Calculated properties

compound; case; functional; remark; result
α-cristobalite SiO2(101) with 4.9 single silanols per nm²; "reaction O-Mn(iPr-amd)* + H2O → O-Mn(OH)* + HiPr-amd (co-reactant's ligand exchange; following O-H* + Mn(iPr-amd)2 → O-Mn(iPr-amd)* + HiPr-amd; the grafted Mn is bonded to one O and one OH of the surface; iPr-amd = N,N'-diisopropylacetamidinato), 1.63 nm² cell"; HSE06-D3(BJ)//r2SCAN+rVV10; not checked against measurements; "adsorption energy before reaction (negative if bound) -0.78 eV; reaction energy (from the separated reactants to the separated products) 0.71 eV; reaction energy (from the separated reactants to the separated products, at the best site found) 0.58 eV; reaction energy (from the separated reactants to the adsorbed products, before desorption) -1.03 eV; desorption energy of the gaseous product 1.73 eV"
hydroxylated anatase TiO2(001), with 4.7 terminal OH per nm²; reaction O-H* + Ti(OEt)4 → O-Ti(OEt)3* + EtOH (first ligand exchange), 1.28 nm² cell; ωB97M-V//r2SCAN+rVV10; not checked against measurements; "adsorption energy before reaction (negative if bound) -2.37 eV; reaction energy (from the separated reactants to the separated products, at the best site found) -1.65 eV"
otherwise clean GaAs(001) with the α variant of the centred 4×4 reconstruction; "reaction AsH3(g) + Cl* → AsH2* + HCl(g) (exchange with a surface group; the molecule's H atom bonds to the surface group's Cl atom, and the rest of the molecule stays on the surface) at a surface Ga atom, neighbouring As bonded to H, the block's central dimer, 1.28 nm² in-plane cell"; RPBE//r2SCAN+rVV10; not checked against measurements; "adsorption energy before reaction (negative if bound) -0.14 eV; reaction energy (from the separated reactants to the separated products) 0.46 eV; reaction energy (from the separated reactants to the adsorbed products, before desorption) 1.05 eV"
(111)-oriented germanium in which every top surface atom carries one H atom; etch step (*Ge)GeH2(OH) + HF(g) → *GeH + GeH2F(OH)(g) (HF breaking the last Ge-Ge back bond), cell area 1.25 nm²; HSE06-D3(BJ)//r2SCAN+rVV10 with a CCSD(T) cluster correction; not checked against measurements; "adsorption energy before reaction (negative if bound) -0.45 eV; reaction energy (from the separated reactants to the separated products) 0.02 eV; reaction energy (from the separated reactants to the adsorbed products, before desorption) -0.22 eV; desorption energy of the gaseous product 0.24 eV"
OH- and H-capped Si0.5Ge0.5(100) (each dimer's Si bearing OH, its Ge bearing H, on alternate sides of the row); etch step (*GeH)(*Si)2Si(OH) + HCl(g) → (*Si)2SiCl(OH) + *GeH2 (HCl breaking the Si-Ge dimer bond), r(Si–O) 1.66 Å, r(Si–Si) 2.35 and 2.37 Å, r(Si–Ge) 2.47 Å in the initial state, 1.22 nm² cell; ωB97M-V//r2SCAN+rVV10; "not checked against measurements; one random arrangement of the alloy"; "adsorption energy before reaction (negative if bound) -0.42 eV; reaction energy (from the separated reactants to the product) -1.22 eV"
β-Si3N4(0001) with 6.0 NH2 and 6.0 NH per nm²; "reaction N-SiH(NMe2)2* + NH2 → N-SiH(NMe2)(NMeCH2)* + NH3 (hydrogen abstraction by a radical; following N-H* + SiH(NMe2)3 → N-SiH(NMe2)2* + HNMe2; the grafted Si is bonded to one NH of the surface), 1.50 nm² cell"; rev-vdW-DF2//r2SCAN+rVV10; "not checked against measurements; no other adsorption site was searched"; adsorption energy before reaction (negative if bound) -0.27 eV
OH- and H-passivated Si(100)-2×1 with one of each per dimer, lined up on opposite sides of the dimer row; reaction O-H* + ZrCp(NMe2)3 → O-Zr(C5H5)(NMe2)2* + HNMe2 (first ligand exchange), cell area 1.18 nm²; r2SCAN+rVV10; not checked against measurements; "adsorption energy before reaction (negative if bound) -1.09 eV; reaction energy (from the separated reactants to the separated products) -1.55 eV; reaction energy (from the separated reactants to the separated products, at the best site found) -1.79 eV; reaction energy (from the separated reactants to the adsorbed products, before desorption) -1.86 eV; desorption energy of the gaseous product 0.31 eV"
α-phase Al2O3(0001) surface after hydroxylation, with an areal density of bridging OH of 15.3 nm⁻²; reaction O-H* + V(NMe2)4 → O-V(NMe2)3* + HNMe2 (first ligand exchange), 1.37 nm² supercell; RPBE//r2SCAN+rVV10; not checked against measurements; "adsorption energy before reaction (negative if bound) 0.50 eV; reaction energy (from the separated reactants to the separated products) 0.79 eV; reaction energy (from the separated reactants to the separated products, at the best site found) 0.68 eV; reaction energy (from the separated reactants to the adsorbed products, before desorption) 0.97 eV; desorption energy of the gaseous product -0.18 eV"